The (1 0 0) face of TaIr (Pmma) (6.9 Å thick film) was studied in DFT (PBEsol), where its surface energy equals 2.77 J/m2.

Within DFT (PBEsol), N substituting for O (next to 2 Mn and 1 Pd) in a sheet of MnPdO4 (1 in 24) (remark: not the ground state; doubtful) is found to have an electron affinity of 6.78 eV.

The (10-10) face of hexagonal BaBr2 (7.3 Å thick film) was studied in vdW-DF-cx (remark: doubtful: it includes the strain energy of another functional's geometry), where its surface energy equals 0.41 J/m2.

Within BEEF-vdW, LaLuW3O12 (Cc) is found to have a mean electron mass of 2.64 m_e.